{"compound": "adsorbate-free InAs(110)", "system": "neutral Sb atom on As's site, 1.57 nm² cell", "method": "r2SCAN+rVV10", "Bader charge of the Sb atom (in the top atomic layer) [e]": -0.41, "Bader charge of the Sb atom (in the second atomic layer) [e]": -0.56, "Bader charge of the Sb atom (in the third atomic layer) [e]": -0.58, "Bader charge of the Sb atom (in the fourth atomic layer) [e]": -0.56, "Bader charge of the Sb atom (in the sixth atomic layer) [e]": -0.56}